Computed values

When Ni2V4O9 (space group Cc) is calculated with r²SCAN+U (remark: with a line 96% as strong at 458 cm⁻¹), the ν (strongest IR line) is 513 cm⁻¹.

We ran r²SCAN+U on Cu5VO6(AsO4) (space group P21/c) (remark: with a line 84% as strong at 705 cm⁻¹) and found that its ν (strongest IR line) is 987 cm⁻¹.

We ran r²SCAN+U on Ni5GeO4(BO3)2 (space group Pnma) and found that its ν (strongest IR line) is 1270 cm⁻¹, its IR intensity of the strongest mode is 1698 km/mol per formula unit, its ΣI_IR/V (all modes) is 75.65 km/mol per Å³, its relative contribution of the strongest band to the total infrared intensity is 13 % and its maximum zone-center phonon frequency without the nonanalytic correction is 1368 cm⁻¹.